Calculated properties

- PbSiGe2 (Pmm2), +1.5% biaxial strain in the (001) plane, other dimensions held: PET-OMat-S (machine-learned potential) strain energy 4.188 meV per atom, avg. in-plane stress (+ = tension) 1.565 GPa
- cubic CsPbCl3, (001)-plane biaxial strain: +1%: vdW-DF-C09 strain energy 1.555 meV per atom, avg. in-plane stress (+ = tension) 0.683 GPa